Crystal & Symmetry & Case & Theory & Length of the H–As bond at the defect center in a supercell of 64 lattice sites with single-k-point sampling [Å] \\
\hline
zinc-blende GaAs & F-43m & Zn on Ga's site next to interstitial H, charge 0, C3v symmetry & HSE06 at r2SCAN's lattice & 1.511 \\